Computed values

crystal, symmetry, system, functional, remark, result
HfSiO4, I41/amd, "Ni on Hf's site, charge 0, spin 1, about C1 symmetry, nucleus: O with 1 Si at 1.63 Å, 1 Hf at 2.06 Å and 1 Ni at 2.14 Å, 2.14 Å from the atom with the most spin", DD-PBE0 on HSE06 geometries, "the sign means little, as η is near 1", e²qQ/h for ¹⁷O 3.34 MHz
In3AlAs4, P-43m, "Pt on Al's site, an ordered alloy", DD-RSH-CAM, a lower state may be missing, "no-phonon line energy for electron trapping by the defect in charge state +1 0.78 eV; Franck–Condon shift for electron capture at charge +1 0.12 eV; mean phonon energy of the q → q − 1 electron-capture transition with q = +1 22 meV; lower bound to the Huang-Rhys S factor for electron capture at a centre in charge state +1 5.4; classical electron capture barrier ΔE_b (initial charge +1) 0.96 eV; E_em (radiative e⁻ capture, initial charge +1) 0.67 eV"
bare hexagonal La2O3(0001), -, "etch step F2(g) → F (on 2 La and 1 O) + F (on 3 La), with the surface's La-O formed (F2 breaking its F-F bond), 1.20 nm² cell", r²SCAN+rVV10, -, "slab HOMO energy vs. vacuum before the reaction step -5.80 eV; slab conduction band minimum (CBM) including surface states, relative to vacuum, before reaction -1.34 eV; out-of-plane dipole change per cell with the reaction products still adsorbed (relative to the surface before reaction, positive outwards) -0.11 e Å"
Ag, Fm-3m, "unsupported (111) film with a thickness of 0.71 nm, made, slab of 3 atomic layers, ordered H adlayer (6.9 atoms/nm²) on the top surface, 300 K, transport along [10-1]", RPBE on rescaled r²SCAN geometries, not checked against measurements, ballistic conductance divided by width (G_b/W) 4.58 G₀/nm; Sharvin conductance per unit cross section G_Sh/A 0.487 ×10¹⁵ S/m²; bulk-normalized ballistic conductance per area 0.562; ratio of electrical conductivity to that of the bulk for a common constant relaxation time 0.403; ballistic conductance relative to the clean film along the same crystal direction 0.537
reaction Ti(CH3CH(CH3)O)2* → Ti(CH3CH(CH2)O)(CH3CH(CH3)O)* + H* on Si/Ti-terminated C54-TiSi2(131) (axes a < b < c), -, -, r²SCAN+rVV10//rev-vdW-DF2, "the same calculation in rev-vdW-DF2 missed its lab check; the barrier may be too low, as DFT didn't follow the whole path", E_a from the adsorbed reactant 0.86 eV
"C-doped AlSb (F-43m, 2.7×10²⁰ cm⁻³, 1.56% of Sb sites substituted)", -, "periodic dopant array, charge state q = 0, cell fixed to the undoped r2SCAN+rVV10 lattice, no SOC", LAK on r²SCAN geometries, not checked against measurements, penetration of the Fermi level into the valence band of the impurity-free host with as many holes in a uniform negative background 0.115 eV
β-Ga2O3, C2/m, "interstitial H next to interstitial O, net spin 1 μB at charge +2 and 0 μB at charge +1", HISS, the pair isn't bound at some charges, ΔQ in the one-dimensional configuration coordinate diagram (+2/+1) 3.08 amu^½ Å; peak atomic displacement for the +2/+1 charge-state pair 0.28 Å
amorphous Ga-Zn-O with Ga:Zn = 1:1, -, "O atom (bonded to 2 Ga and 1 Zn; 3.69 Å from the defect) at interstitial H (charge +1; as a hydroxyl; nearest metals Ga at 2.4 Å, Ga at 2.4 Å, Zn at 2.5 Å, Zn at 2.6 Å and Zn at 2.9 Å)", DFT (r2SCAN), "not checked against measurements; a learned potential made the glass; without the cell's charged background, about 0.2 eV higher per unit of positive charge; with the core hole its sign may differ", "O 1s binding energy shift in the initial-state approximation, relative to the O mean in the pristine film 0.64 eV; change in the atom's initial-state O 1s binding energy on introducing the defect 0.27 eV"
migration of the complex of substitutional Mn and a vacancy on Ru sites along the Σ3 (112) symmetric tilt grain boundary about [1-10] in CsCl-structured RuAl, -, -, DFT-PBEsol, not checked against measurements; a path might leave an antisite behind, "diffusion barrier along [11-1] 3.01 eV; excess migration barrier over bulk for the easiest direction -0.06 eV; migration barrier in the easiest direction minus the bulk's, plus the segregation energy -0.35 eV"
"monolayer ZrSSe on monolayer GaSe, Se-Zr-S from the bottom, in AbbA CaB stacking", -, "registry given bottom first, anions in caps, strained to a shared lattice constant a", rev-vdW-DF2, not checked against measurements; sensitive to the choice of valence shells, total-energy difference E_tot − E_tot(AbbA BcA) 13.90 meV per unit cell; vertical distance between the nearest atomic planes of adjacent layers 3.181 Å
alpha-quartz SiO2, -, "Ge_Si–V_O, net magnetization 1 μB (q = -1), 0 μB (q = -2)", HISS, the same atoms are lower as another defect; such values missed their lab check, "reorganisation energy λ for q = -1, starting at the q = -2 equilibrium geometry 1.54 eV; S (q = -1, from the q = -2 geometry) 58; accepting-mode phonon energy ħΩ for charge state -1, along the -1/-2 configuration coordinate 22 meV; reorganisation energy λ for q = -2, starting at the q = -1 equilibrium geometry 1.61 eV; S (q = -2, from the q = -1 geometry) 55; accepting-mode phonon energy ħΩ for charge state -2, along the -1/-2 configuration coordinate 25 meV"
sapphire (Al2O3), -, "C_O–N_O, charge +2, C1 symmetry, local vibrational mode: the 2nd highest of 2", PBEsol at r²SCAN's lattice, "its lab check passed, but had no case like this; may lie within the host's longitudinal optical band", harmonic vibrational frequency 885 cm⁻¹
3C-SiC, F-43m, "Be on Si's site, net spin 1 μB at charge -1 and 0 μB at charge -2", r²SCAN + one-dimensional multiphonon theory with HSE06 coupling, "from an extrapolated curve; other routes probably dominate; near or past the s-wave limit, so it only shows fast capture; such values missed their lab check badly, and real capture can be far faster", "direct nonradiative multiphonon hole capture cross section at T = 300 K, initial charge state -2 1.2e-13 cm²"
zirconium interstitial in amorphous Si3N4, -, "q = +4, E_F = E_g/2 above the VBM, average of the lowest-energy sites of all cells", DD-PBE0 on r²SCAN geometries, not checked against measurements; a learned potential made the glass; the guest binds to a flaw of the glass in some cells, solution energy referenced to the isolated Zr atom -3.66 eV
clean Si(001)-(2×1) surface, -, "gain peak (mostly the Ge-H stretch of GeH bonded to three Si) in the infrared difference spectrum (after less before, reacting groups only, field normal to the surface, 20 cm-1 line width) of the step SnH4(g) → SnH3* + H* (at neighbouring atoms of two dimers in one row (bare Ge and bare Ge)), cell covering 2.4 square nanometres", r²SCAN+rVV10, the product may have lower forms, harmonic frequency 2056 cm⁻¹
La-doped HfO2/SiO2 bilayer on the Si(001) substrate, -, "Si atom (bonded to 1 O at 1.64 Å, 1 Cl at 2.04 Å and 2 Si at 2.36 to 2.37 Å; bonded to the added Cl; 0.5 Å into the Si from the Si/SiO2 interface at the channel's lower face) at a Si dangling bond (backed by two Si and one O) with added Cl (charge 0; 0.4 Å into the amorphous SiO2 from the Si/SiO2 interface at the channel's lower face) in a stack", HSE06 ΔSCF, atoms' shifts narrowly missed their lab check; one small model of the interface; the frozen core made Si's shifts 12% too large in test molecules, ΔBE(Si 2p) vs. the interior mean of defect-free Si 1.78 eV
amorphous InGaZnO4 of low density (5.53 g/cm³), -, "O atom (neighbours Zn at 1.91 Å (which has 4 O), In at 2.05 Å (4 O), In at 2.25 Å (6 O), In at 2.52 Å (6 O)), defect-free, quenched sample 6, 1 eV broadening, energy scale calibrated to ZnO's measured peak", r²SCAN with a full core hole, not checked against measurements; a learned potential made the glass, O K-edge absorption intensity at the top of peak 1 of 4 (as a cross section) 0.91 Mb; O K-edge XAS peak cross-section (peak 2 of 4) 0.94 Mb; maximum cross-section of the 3rd of 4 peaks in the O K-edge absorption spectrum 0.71 Mb; O K-edge XAS intensity at the top of peak 4 of 4 (as a cross section) 0.48 Mb
aqueous cleavage of the Si-O bond of Si(OH)3-OPO(OH)2 (a cluster model of phosphosilicate glass) by F⁻ with NH4⁺, -, "3 extra explicit H2O, [preassociated etchant] = 1 M, associative mechanism", B3LYP-D4/C-PCM, this method missed its lab check, Gibbs free energy increase at 25 °C between the two points that define the ωB97M-V barrier 48.5 kJ/mol
ordered GeSe0.25S0.75, P-1, "Mg_i defect, ordered alloy", r²SCAN+rVV10 with HSE06 band edges, a lower state may be missing; the guest may have taken a host atom's site, (2+/0) level relative to the valence band maximum 0.71 eV; (2+/0) level's depth below the conduction band minimum 0.91 eV
"amorphous mixed oxide of indium, gallium and zinc in the atomic proportions 3:1:1", -, "O atom (bonded to 2 In, 1 Ga and 1 Zn; 2.64 Å from the defect) at an O vacancy with one H 3.6 Å away (charge -1; as H on metal; the missing O was bonded to 2 In and 1 Zn; the metals nearest to the vacant site are In at 1.6 Å, In at 2.1 Å, In at 2.2 Å, Zn at 2.6 Å and Zn at 3.1 Å)", DFT (r2SCAN), "such values missed their lab check; a learned potential made the glass; it may ionize in a larger cell; metals trap two of the electrons, and in HSE06 such forms are almost never as stable as charge +1", oxygen-17 quadrupolar coupling C_Q -0.71 MHz; EFG asymmetry parameter η 0.43
c-BN, -, "Ti_B defect, charge -1, spin 1, about Td symmetry, nucleus: N with 4 B at 1.56 to 1.59 Å, 3.0 Å from the atom with the most spin, mean of 12 alike", DD-PBE0 on HSE06 geometries, "the sign means little, as η is near 1", quadrupolar coupling constant C_Q for nitrogen-14 0.22 MHz
wurtzite AlN, P63mc, "S on N's site next to Zn on Al's site, charge +1, spin 1/2, about Cs symmetry, nucleus: Al with 4 N at 1.89 Å, 2.87 Å from the atom with the most spin", DD-PBE0 on HSE06 geometries, the isotropic part lacks core polarization, a_iso(²⁷Al) 6.90 MHz; b(²⁷Al) = (A_∥ − A_iso)/2 0.40 MHz
zincite (ZnO), -, "Ag_Zn–Li_Zn, charge 0, spin 1, about Cs symmetry, nucleus: Ag with 4 O at 2.10 to 2.12 Å, part of the defect and with the most spin", hybrid DFT (HSE06), -, spin-up minus spin-down electron count in the atom's Voronoi cell 0.590 electrons; N_s↑ − N_s↓ in the atom's PAW sphere -0.015 electrons; PAW-sphere p spin population of the atom 0.014 electrons; d-orbital spin population in the atom's PAW sphere 0.568 electrons; f-orbital spin population in the atom's PAW sphere 0.001 electrons
splitting of Mo(C6H6)2* into Mo(C6H6)* and C6H6* on the (110) face of molybdenum with preadsorbed oxygen at 11.4 × 10¹⁴ cm⁻², -, 1.75 nm² of surface per periodic cell, r²SCAN+rVV10//rev-vdW-DF2, "the same calculation in rev-vdW-DF2 missed its lab check on clean surfaces' barriers; the layer has a lower arrangement that the search missed; the path may rise further; only an estimate, as no saddle converged", saddle-point energy with respect to the gaseous reactant -1.47 eV
RuTi, Pm-3m, "vacancy-mediated nickel diffusion, substitutional on the Ru site, paired with V_Ru", PBEsol on r²SCAN geometries, not checked against measurements, "vacancy–solute binding energy, positive for attraction 0.12 eV"
bare Al(111), -, "ordered monolayer of the sulfonic acid C8H18O3S (R-SO3H → RSO3* + ½ H2, R = octyl), 4.15 molecules per nm², 2 per cell", optB88-vdW on rev-vdW-DF2 geometries, not checked against measurements; a thicker slab binds a little more weakly, reaction energy per molecule relative to the uncoated surface and gas-phase molecules (negative = favorable) -3.19 eV
baddeleyite-type HfO2, -, "F_i defect, q = -1", DFT (r2SCAN), -, 3rd shortest F–Hf interatomic distance 2.45 Å; spring constant for stretching between fluorine and the 3rd closest hafnium atom -2.4 eV/Å²; F–O distance (5th nearest O atom) 2.50 Å; bond-stretching force constant k between F and its 5th closest O atom 3.6 eV/Å²; F–O distance (6th nearest O atom) 2.56 Å; bond-stretching force constant k between F and its 6th closest O atom 2.7 eV/Å²
3C-GaP, -, "O_P–O_P, charge +2, atom: Ga with 2 O at 1.98 Å and 2 P at 2.43 Å, 2.0 Å from the defect", HSE06 ΔSCF on r²SCAN geometries, "such values missed their lab check, which had only other elements; one k-point can split like atoms by about 0.3 eV", Ga 2p core-level shift relative to the perfect crystal 1.35 eV
ordered Ga0.25Al0.75P, P-43m, "Sn_Al defect, ordered alloy", DD-RSH-CAM, this method missed its lab check, max. stable charge state q 1 e; lowest stable charge state 0.00 e
the reaction SiH3Cl* → SiH2Cl* + H* on Si-terminated tetragonal WSi2(112) precovered with 12.9 O per nm², -, 1.24 nm² cell, rev-vdW-DF2, this method missed its lab check on clean surfaces' barriers; the surface itself rearranges; it may split as it lands; may include a further rebuilding of the surface, E_a from the adsorbed reactant 1.24 eV
the reaction RhCl(PF3)2* → Rh(PF3)2* + Cl* on Rh(100), -, -, harmonic transition-state theory on r²SCAN+rVV10//rev-vdW-DF2, the same calculation in rev-vdW-DF2 missed its lab check on barriers; it probably has a faster way to split, "log10 γ at 300 °C, γ = reaction probability per gas-surface collision 0.0"
cuprite Cu2O, -, "H_i defect, charge +1, Cs symmetry, local vibrational mode: the 3rd highest of 6 found about its light atoms, a bend or wag of H across its bond to O", PBEsol at r²SCAN's lattice, the structure may be metastable in r2SCAN, harmonic vibrational frequency 800 cm⁻¹